According to r²SCAN, niobium diffusion by exchange with a vacancy in titanium monosilicide (space group Pnma) (on the Ti site, paired with a V_Ti, axes b < c < a) has a Bader charge on Nb at the saddle point of 0.72 e, a μ(Nb) at the transition state of 0.36 μ_B, a saddle-point relaxation volume of 5.1 Å3, a d_min(Nb-Si) at the TS of 2.38 Å and a d_min(Nb-Ti) at the TS of 2.96 Å.
According to r²SCAN, a Nb_Ir center in iridium monosilicide (space group Pnma) has a Bader charge on Nb of 1.31 e, an atomic magnetic moment of niobium of 0 μ_B, a defect relaxation volume of 5.4 Å3, a closest Nb-Si contact of 2.56 Å and a closest Nb-Ir contact of 2.70 Å.
At the r²SCAN level, Nb migration by the vacancy mechanism in TaB2 (space group P6/mmm) (on Ta's site, paired with a vacancy of Ta) shows a Bader charge on Nb at the saddle point of 1.30 e, a μ(Nb) at the transition state of 0 μ_B, a saddle-point relaxation volume of 3.8 Å3, a d_min(Nb-B) at the TS of 2.36 Å and a d_min(Nb-Ta) at the TS of 2.73 Å.
At the r²SCAN level, Nb migration by the vacancy mechanism in PtAl2 (space group Fm-3m) (on Al's site, paired with a vacancy of Al) shows a Bader charge on Nb in the most stable configuration of 1.40 e, a magnetic moment of the niobium atom in the minimum-energy configuration of 0 μ_B, a defect-induced volume change upon relaxation, lowest-energy state of -1.3 Å3, a closest Nb-Pt contact in the lowest-energy structure of 2.55 Å and a closest Nb-Al contact in the lowest-energy structure of 2.97 Å.
At the r²SCAN level, Nb on Ta's site in amorphous Ta40W35Si25 (mean over sites) (remark: a learned potential made the glass) shows a Bader charge on the Nb atom of 0.78 e, a V_Bader(Nb) of 14.3 Å3, an on-site magnetic moment of Nb of 0 μ_B and a separation of the niobium atom from its closest neighbor of 2.53 Å.
At the r²SCAN level, an extra Nb atom in amorphous Ta50N32O18 (relaxed from the largest voids, mean over sites) (remark: a learned potential made the glass) shows a net atomic charge of Nb at its resting site from Bader analysis of 1.48 e, a Bader volume of Nb at rest of 14.0 Å3, a Nb magnetic moment at the energy minimum of 0 μ_B and a distance from Nb to its nearest neighbor at rest of 2.03 Å.